DFT results

According to r2SCAN+U+rVV10, K3InCr2Cl9 in P-3m1 has a ΔHf of -1.7 eV/atom.
According to r2SCAN meta-GGA, Fr2TiTe3O12 in R-3m has a shortest Te–O bond length of 1.87 angstrom, a shortest Ti–O bond length of 1.95 angstrom and a shortest Fr–O bond length of 3.14 angstrom.
At the r2SCAN+rVV10 level, CeAcN2I in #11 shows an energy above the hull (EAH) of 0.0 meV/atom, a cohesive energy of 5.59 eV/atom, a crystal density of 6.72 g cm⁻³ and a heat of formation with spin-orbit effects included of -1.740 eV/atom.
According to r2SCAN+rVV10, K3Bi2PuTe6 in C2/m has an effective mass of electrons along the crystallographic a axis of 17 m₀ and a b-axis electron effective mass of 27 m₀.